DFT results

When orthorhombic In1 N1 O1 Zn1 in Pmc2_1 is calculated with DFT (LDA), the theoretical gap between filled and empty levels is 0.000 eV.
We ran r²SCAN+D3(BJ) on Gd substituting for Ta (site 1 of 2) in 4Hb-TaS2 in P63/mmc (1 in 12) and found that its density of states within about 0.4 eV of the Fermi level is 0.423 states/eV per atom, its spin polarisation near the Fermi level is -15.36 %, its net spin moment of the cell is 10.76 μB and its largest spin moment on one atom is 6.992 μB.
When neutral V_Rb (site 1 of 2) in orthorhombic Rb-Zn-Pb-Sn compound Rb4Zn2PbSn in Amm2 (32-atom cell) is calculated with DFT-r2SCAN (remark: doubtful: the moment doesn't fit the electron count, so bands are partly filled on this k-mesh), the theoretical widest gap near the Fermi level is 0.540 eV and the theoretical gap between filled and empty levels is 0.000 eV.
When Ir2Cu2S5O in P1 is calculated with DFT-r2SCAN, the density is 7.059 g/cm³, the mean distance to the nearest neighbour is 2.152 Å, the lattice constant a is 5.885 Å, the lattice constant b is 5.925 Å, the lattice constant c is 5.990 Å and the mean distance from O to its 3 nearest neighbours is 2.047 Å.
We ran MACE-MPA-0 (machine-learned potential) on Ca4In2Ga2PN3 in I4mm and found that its shear modulus (Hill average) is 26.42 GPa, its Young's modulus (Hill average) is 68.35 GPa, its highest zone-centre vibration of the computed cell is 625.6 cm⁻¹, its energy of mixing from Ca2InGaN2 and Ca2InGaP2 in the P4mm structure is 74.41 meV/atom, its Poisson's ratio (Hill average) is 0.294 and its longitudinal speed of sound in a polycrystal is 4.580 km/s.
We ran HSE12s on a sheet of LaH2Cl and found that its theoretical widest gap near the Fermi level is 3.168 eV and its theoretical gap between filled and empty levels is 3.168 eV.
When MgZnPb6S6Se2 in Imm2 is calculated with SevenNet-0 (machine-learned potential), the volume is 25.7 Å³ per atom.
We ran DFT-PBEsol on orthorhombic ordered Cs0.5Rb1.5CaH4 in Amm2 and found that its formation energy is -0.36 eV per atom.
When the (100) face of tetragonal Mn-Co-Ni compound MnCoNi2 in I4/mmm (5.2 Å film) is calculated with DFT-HSE06, the density of states within about 0.2 eV of the Fermi level is 0.310 states/eV per atom, the spin polarisation near the Fermi level is -22.17 % and the largest spin moment on one atom is 4.165 μB.
When a neutral In vacancy (next to 2 As and 2 P) in In3Ga3P4As2 in Pmm2 (24-atom cell, from the pure elements) is calculated with DFT-PBEsol, the formation energy is 2.24 eV.
When neutral Al_Ni (site 1 of 2) in trigonal Ni-Ag-Cu-Al compound Ni2AgCuAl6 in P3m1 (40-atom cell) is calculated with DFT-r2SCAN, the density of states within about 0.4 eV of the Fermi level is 0.235 states/eV per atom.
We ran optB88-vdW on a neutral In-on-Zn antisite in CaZnIn in Pnma (24-atom cell, from the pure elements) (remark: doubtful: it includes the strain energy of another functional's geometry) and found that its formation energy is 0.10 eV.
When orthorhombic cesium zinc silver sulfide (CsZnAgS2) in Cmme is calculated with DFT-PBEsol, the formation energy is -0.79 eV per atom.
When monoclinic ordered Hf0.5Zr1.5S3 in C2/m is calculated with r²SCAN+SOC, the density of states within about 0.2 eV of the Fermi level is 0.460 states/eV per atom.
When an atomically thin sheet of trigonal hafnium titanium selenide (Hf2TiSe6) in P-31m (4 layers) is calculated with HSE06+D3, the theoretical smallest direct gap is 1.401 eV.
When the (111) face of cubic palladium phosphide (Pd2P) in Fm-3m (19.6 Å film) is calculated with r²SCAN+D3(BJ)-ATM, the work function is 4.35 eV.
We ran DFT (LDA) on cubic Hf-Fe-Pt compound HfFe4Pt in F-43m and found that its density of states within about 0.4 eV of the Fermi level is 1.129 states/eV per atom, its spin polarisation near the Fermi level is -22.92 % and its largest spin moment on one atom is 1.922 μB.
When Cr substituting for Zr in Zr2Si in I4/mcm (25% Cr) is calculated with TM, the density of states within about 0.4 eV of the Fermi level is 0.751 states/eV per atom, the spin polarisation near the Fermi level is 21.21 %, the net spin moment of the cell is 1.844 μB and the largest spin moment on one atom is 2.762 μB.
We ran MACE-MPA-0 (machine-learned potential) on Cu_V (site 1 of 3) in monoclinic vanadium sulfide (V5S8) in C2/m (1 in 10) and found that its substitution energy is 1.79 eV.
We ran DFT-PBEsol on the (10-10) surface of LaPdCd in P-62m (19.8 Å film) and found that its density of states within about 0.2 eV of the Fermi level is 0.736 states/eV per atom.
When Al_Co in rhombohedral Sc-Ir-Co compound Sc4IrCo2 in R-3m (1 in 8) is calculated with rVV10, the density of states within about 0.4 eV of the Fermi level is 0.615 states/eV per atom.
When rhombohedral Al6 C3 N2 in R-3m is calculated with r²SCAN+D3(BJ)-ATM, the theoretical gap between filled and empty levels is 0.019 eV.
When neutral V_Sb in triclinic As1 Sb1 Sn1 Sr2 in P-1 (30-atom cell, from the pure elements) is calculated with DFT-HSE06 (remark: doubtful: it includes the strain energy of another functional's geometry), the formation energy is 1.62 eV.
We ran AM05 on a neutral Bi vacancy (site 1 of 2) in KBi2SbO6 in R3 (40-atom cell, from the pure elements) (remark: doubtful: it includes the strain energy of another functional's geometry) and found that its formation energy is 4.92 eV.
We ran DFT-r2SCAN on a (0001) surface slab of Sc-Zr compound Sc3Zr (about 8 Å thick, with Lu for the outermost Sc) and found that its density of states within about 0.2 eV of the Fermi level is 1.410 states/eV per atom.
When an atomically thin sheet of monoclinic manganese cobalt selenide (MnCo2Se6) in C2/m (1 layer) is calculated with r²SCAN+rVV10, the magnetic moment is 0.31 μB per atom.
We ran DFT-HSE06 on Mo_Pd in tetragonal Ta-Pd compound TaPd in P4/nmm (1 in 16) (remark: doubtful: it includes the strain energy of another functional's geometry) and found that its substitution energy is 1.92 eV.
When the (110) face of orthorhombic Zr-Co compound Zr4Co in Ibam (10.9 Å film) is calculated with HSE12s, the density of states within about 0.2 eV of the Fermi level is 0.786 states/eV per atom.
We ran DFT-r2SCAN on I_Te (next to 1 Bi and 5 Sn) in tetragonal tin bismuth telluride (Sn4BiTe5) in I4/m (1 in 15) and found that its substitution energy is 0.38 eV.
We ran DFT-r2SCAN on orthorhombic Al2 Ca3 Ir6 Nb3 Zn1 in F222 and found that its volume is 19.2 Å³ per atom.
We ran DFT-PBEsol on orthorhombic ordered Zr2CuAuAl0.5Ga1.5 in Cmm2 and found that its bulk modulus is 125 GPa.
When the (110) face of orthorhombic palladium boride (Pd2B) in Pnnm (10.4 Å film) is calculated with DFT-PBEsol, the surface energy is 1.58 J/m².